First-principles data

crystal  symmetry  system  experimental value  method  remark  highest Γ-point phonon frequency [cm-1]
tetragonal CaRuPtSi<sub>2</sub>  I-4m2  -  -  r2SCAN meta-GGA  without LO-TO splitting  430
trigonal Ca<sub>2</sub>YS<sub>3</sub>  P-3m1  -  -  HSE06 hybrid DFT  without LO-TO splitting  310
CdGa4P4Se  R3m  +1% uniaxial strain along [0001], other dimensions held  -  r2SCAN meta-GGA  without LO-TO splitting  369
rock-salt AlP  Fm-3m  -  AlP (zincblende, F-43m): zone-centre TO phonon 54.5 meV  PET-OMat-S (machine-learned potential)  without LO-TO splitting  197